DFT results

amorphous InGaZnO4 of low density (5.53 g/cm³), In atom (with a share of the trapped electrons; neighbours O at 2.08, 2.16, 2.38 and 2.40 Å; nearest metal Ga at 2.76 Å; 1.81 Å from the defect) at an O vacancy (charge 0; the missing O was bonded to 2 In and 2 Ga; nearest metals Ga at 1.7 Å, In at 1.8 Å, In at 2.4 Å, Ga at 2.5 Å and In at 3.3 Å) | DFT-r2SCAN (remark: a learned potential made the glass) | increase in s-electron count within the atomic sphere relative to the same atom without the defect 0.14